DFT results

amorphous InGaZnO4 of low density (5.53 g/cm³), O atom (bonded to 2 In and 1 Zn at 1.86 to 2.10 Å), defect-free, quenched sample 5 by DFT (r2SCAN) (remark: such values missed their lab check; a learned potential made the glass) -> C_Q(¹⁷O) 4.58 MHz, EFG tensor asymmetry 0.57
amorphous In-Ga-Zn oxide (In:Ga:Zn = 1:1:4), O atom (bonded to 1 Ga and 3 Zn; 3.57 Å from the defect) at interstitial H (charge -1; as H on metal; nearest metals Zn at 1.6 Å, Zn at 1.9 Å, Zn at 2.6 Å, Zn at 2.8 Å and Zn at 2.9 Å) by HSE06 on r2SCAN geometries (remark: such values missed their lab check; a learned potential made the glass; usually not the lowest form at this charge; includes a lasting rearrangement of the glass; the sign means little, as η is near 1) -> C_Q(¹⁷O) -1.95 MHz
amorphous In-Ga-Zn oxide (In:Ga:Zn = 1:1:2), O atom (bonded to 1 Ga and 3 Zn; 3.21 Å from the defect) at an O vacancy holding two H (charge +2; as one H on metal and a hydroxyl; the missing O was bonded to 3 In and 1 Zn; nearest metals Zn at 1.9 Å, In at 2.0 Å, In at 2.3 Å, In at 2.9 Å and Zn at 3.7 Å) by HSE06 on r2SCAN geometries (remark: such values missed their lab check; a learned potential made the glass; the sign means little, as η is near 1) -> C_Q(¹⁷O) -2.30 MHz
a-In–Ga–Zn–O with cation ratio In:Ga:Zn = 4:2:3, O atom (bonded to 1 In, 1 Ga and 1 Zn; 3.47 Å from the defect) at interstitial H (charge +1; as a hydroxyl; nearest metals Zn at 2.5 Å, In at 2.6 Å, In at 2.9 Å, In at 3.1 Å and Ga at 3.2 Å) by HSE06 on r2SCAN geometries (remark: such values missed their lab check; a learned potential made the glass) -> C_Q(¹⁷O) 4.84 MHz
a-In–Ga–Zn–O with cation ratio In:Ga:Zn = 1:3:2, O atom (bonded to 2 In and 2 Ga; to 2 In and 1 Ga without the defect; 3.95 Å from the defect) at interstitial H (charge -1; as a hydroxyl; nearest metals Zn at 2.4 Å, In at 2.7 Å, In at 2.8 Å, Ga at 2.8 Å and Ga at 3.0 Å) by HSE06 on r2SCAN geometries (remark: such values missed their lab check; a learned potential made the glass; it may ionize in a larger cell; metals trap two of the electrons, and in HSE06 such forms are almost never as stable as charge +1) -> C_Q(¹⁷O) -2.82 MHz
amorphous In-Ga-Zn oxide (In:Ga:Zn = 2:1:2), O atom (bonded to 3 In and 1 Zn at 2.11 to 2.22 Å), defect-free, quenched sample 3 by HSE06 on r2SCAN geometries (remark: such values missed their lab check; a learned potential made the glass) -> C_Q(¹⁷O) 3.50 MHz
a-InGaO (In:Ga = 3:1), O atom (bonded to 3 In and 1 Ga; 3.84 Å from the defect) at interstitial H (charge -1; as a hydroxyl; nearest metals In at 2.7 Å, In at 2.7 Å, In at 2.7 Å, In at 2.8 Å and In at 2.9 Å) by DFT (r2SCAN) (remark: such values missed their lab check; a learned potential made the glass; it may ionize in a larger cell; metals trap two of the electrons, and in HSE06 such forms are almost never as stable as charge +1) -> C_Q(¹⁷O) -2.23 MHz, EFG tensor asymmetry 0.08
a-InGaO (In:Ga = 1:5), O atom (bonded to 3 Ga; 3.02 Å from the defect) at interstitial H (charge -1; as H on metal; nearest metals Ga at 1.7 Å, In at 2.0 Å, Ga at 3.1 Å, Ga at 3.2 Å and Ga at 3.2 Å) by DFT (r2SCAN) (remark: such values missed their lab check; a learned potential made the glass; usually not the lowest form at this charge; includes a lasting rearrangement of the glass) -> C_Q(¹⁷O) 5.14 MHz, EFG tensor asymmetry 0.64
a-In–Ga–Zn–O with cation ratio In:Ga:Zn = 2:1:1, O atom (neighbours Ga at 1.84 Å (which has 4 O), In at 2.10 Å (4 O), In at 2.20 Å (5 O); 2.59 Å from the defect) at an O vacancy holding one H (charge -1; as H on metal; the missing O was bonded to 2 In and 2 Zn; nearest metals Zn at 1.5 Å, Zn at 2.1 Å, In at 2.5 Å, In at 2.5 Å and In at 2.9 Å) by LAK on r2SCAN geometries (remark: such values missed their lab check; a learned potential made the glass; it may ionize in a larger cell; metals trap two of the electrons, and in HSE06 such forms are almost never as stable as charge +1; includes a lasting rearrangement of the glass) -> C_Q(¹⁷O) 5.73 MHz, EFG tensor asymmetry 0.24
a-In–Ga–Zn–O with cation ratio In:Ga:Zn = 2:2:1, O atom (bonded to 2 In and 1 Ga; to 3 In and 1 Ga without the defect; 3.65 Å from the defect) at interstitial H (charge -1; as a hydroxyl; nearest metals Ga at 2.4 Å, In at 2.6 Å, In at 2.6 Å, In at 2.6 Å and In at 2.9 Å) by HSE06 on r2SCAN geometries (remark: such values missed their lab check; a learned potential made the glass; it may ionize in a larger cell; metals trap two of the electrons, and in HSE06 such forms are almost never as stable as charge +1) -> C_Q(¹⁷O) 3.90 MHz